DFT results

PtCaBa(101) surface [P4/nmm], 12.2 Å thick film by DFT-r2SCAN => work function Φ 2.9 eV
MgIrZn2 [I4/mmm], (100) surface, 5.7 Å film by DFT-PBEsol => work function Φ 4.5 eV
Al2CuIr(110) surface [Cmme], 6.4 Å thick film by DFT-r2SCAN => work function Φ 4.8 eV
Pt2TaMg(110) surface [P4/mmm], 12.1 Å thick film by DFT-PBEsol => work function Φ 4.5 eV